Na$_2$BaSnS$_4$ (space group I-42d)
functional: r2SCAN
theoretical density: 3.48 g/cm3
decomposition energy (negative if stable): -22 meV per atom
cohesive energy of the solid: 3.81 eV atom⁻¹
observed: density 3.498 g/cm³ (tetragonal, single crystal, calculated from X-ray cell)

K$_2$NaGaP$_2$ (space group Ibam)
functional: r2SCAN+rVV10
theoretical density: 2.59 g/cm3
cohesive energy of the solid: 2.79 eV atom⁻¹
observed: density 2.521 g/cm³ (orthorhombic, X-ray density)

K$_2$TaSbO$_6$ (space group Imma)
functional: r2SCAN
theoretical density: 5.41 g/cm3
decomposition energy (negative if stable): 27 meV per atom
cohesive energy of the solid: 5.25 eV atom⁻¹

P4O6S4 (space group I-4c2)
functional: r2SCAN+rVV10
theoretical density: 2.18 g/cm3
decomposition energy (negative if stable): 29 meV per atom
cohesive energy of the solid: 4.47 eV atom⁻¹